DFT results

We ran r2SCAN on Sr2ZrSnO6 (I4/m) (remark: doubtful) and found that its direction-averaged hole mass mh (harmonic mean) is 2.287 m_e.

We ran PBEsol on rhombohedral CdMgSn2O6 (R3) and found that its calculated band gap is 1.54 eV.